Computed values

With transition-state theory on HSE06-D3(BJ)//r2SCAN+rVV10 with a CCSD(T) cluster correction, we obtain for the etch step (*O)2Si(CH3)2 + HF(g) + NH3(g) → (*O)2SiF(CH3) + CH4(g) + NH3(g) (HF replacing CH3, with NH3 as the proton's relay) on amorphous SiO2 with a surface Si-CH3 density of 4.1 nm⁻² (at the Si that starts bonded to O at 1.64, O at 1.65, C at 1.84 and C at 1.85 Å, whose 1.84 Å bond breaks, 1.45 nm² cell) (remark: r2SCAN+rVV10 missed its lab check on barriers; a higher saddle may lie on the way; may include the release of crowding strain; one patch of a glass that a learned potential made; one site of one small amorphous model) a log10 k (k in s⁻¹, reaction from the adsorbed state, 25 °C) of -17.4, a log10 k (k in s⁻¹, reaction from the adsorbed state, 250 °C) of -5.1 and a log10 k (k in s⁻¹, reaction from the adsorbed state, 600 °C) of 1.5.